Simulation summary

formula	symmetry	theory	enthalpy of formation [eV/atom]
HoBi2O4Cl	P4/mmm	r2SCAN	-2.26
nickel iridium antimonide Ni2IrSb	P4/mmm	r2SCAN	-0.06
CaLa2YCo intermetallic	P4/mmm	r2SCAN	0.03
MgAuSb	F-43m	r2SCAN	-0.48
NbRhPt14 intermetallic	P4/mmm	r2SCAN	-0.21
Rh3Cu5 intermetallic	Cmmm	r2SCAN	0.08
strontium zinc fluoride SrZnF4	P21/c	r2SCAN	-3.40
WCo2RuP4	P-6m2	r2SCAN	-0.47
indium tin telluride In2SnTe4	I-4	r2SCAN+rVV10	-0.29
Ba2ClHI2	P-4m2	r2SCAN+rVV10	-1.98
lanthanum scandium telluride LaSc4Te6	Cmcm	r2SCAN+rVV10	-1.49
BaBe2Si2O7	Pnma	r2SCAN	-3.16
yttrium aluminum chromium oxide Y3Al3Cr2O12	Ia-3d	r2SCAN+U	-3.41
Na3NpO6	P21/c	r2SCAN	-2.08
La2AuIn intermetallic	Fm-3m	r2SCAN	-0.68
La2Ni3 intermetallic	Cmcm	r2SCAN	-0.26